Simulation summary

Q: What does rev-vdW-DF2 give for N2H4* dissociation to 2 NH2* on the Mo(321) surface covered with 3.6 N(CH3)2 per nm² (1.11 nm² cell) (remark: not checked against measurements)?
A: The reaction energy E_rxn, non-interacting separate adsorbates is -3.13 eV.